Calculated properties

According to DFT-r2SCAN, a neutral interstitial lithium atom (Li_i) in trigonal GdH3 (space group P-3c1, #165) (24-atom cell, Gd-rich) (remark: doubtful: it includes the strain energy of another functional's geometry) has a defect formation energy of 0.68 eV.
According to DFT-PBEsol, a neutral nickel-on-gold antisite (Ni_Au) in cubic TbNi4Au (space group F-43m, #216) (24-atom cell, from the pure elements) has a defect formation energy of 1.11 eV.
At the DFT-r2SCAN level, a neutral palladium-on-silicon antisite (Pd_Si) (site 1 of 3) in tetragonal Sr2Pt3PdSi4 (space group P-4m2, #115) (30-atom cell, from the pure elements) shows a defect formation energy of 0.74 eV.
At the DFT (LDA) level, a neutral gold vacancy (V_Au) (site 1 of 3) in monoclinic CaAu6Zn6 (space group C2/m, #12) (26-atom cell, from the pure elements) (remark: doubtful: it includes the strain energy of another functional's geometry) shows a defect formation energy of 2.06 eV.
At the OFR2 level, a neutral oxygen self-interstitial (O_i) in orthorhombic SrPb3Ti4O12 (space group Amm2, #38) (40-atom cell, from the pure elements) (remark: doubtful: it includes the strain energy of another functional's geometry) shows a defect formation energy of 1.19 eV.
According to DFT-PBEsol, a neutral antimony vacancy (V_Sb) in orthorhombic Hf5Co2Sb (space group Fmmm, #69) (32-atom cell, from the pure elements) (remark: doubtful: it relaxed to a cell whose proportions differ from the given one's by over 8%) has a defect formation energy of 4.00 eV.
At the r²SCAN+SOC level, a neutral lanthanum vacancy (V_La) in tetragonal La2Pt2Au (space group P4/mbm, #127) (30-atom cell, from the pure elements) (remark: doubtful: it includes the strain energy of another functional's geometry) shows a defect formation energy of 4.06 eV.
According to optB88-vdW, a neutral In interstitial in Ba3In4Ge2 (space group C2/m) (27-atom cell, from the pure elements) (remark: doubtful: it includes the strain energy of another functional's geometry) has a defect formation energy of 1.48 eV.
At the DFT-PBEsol level, a neutral nitrogen vacancy (V_N) (next to 3 Al and 1 In) in orthorhombic InAl4N5 (space group Imm2, #44) (50-atom cell, from the pure elements) shows a defect formation energy of 4.42 eV.
According to DFT-r2SCAN, a neutral tungsten vacancy (V_W) (site 2 of 2) in trigonal W2Mo3AlN6 (space group P3m1, #156) (48-atom cell, from the pure elements) has a defect formation energy of 1.31 eV.
According to PET-MAD-S 1.6 (machine-learned potential), a neutral Al vacancy in InAlBSb3 (space group Imm2) (30-atom cell, from the pure elements) has a defect formation energy of 1.96 eV.
At the DFT-HSE06 level, a neutral barium vacancy (V_Ba) in orthorhombic BaSi (space group Pnma, #62) (32-atom cell, Si-rich) (remark: doubtful: it includes the strain energy of another functional's geometry) shows a defect formation energy of 1.20 eV.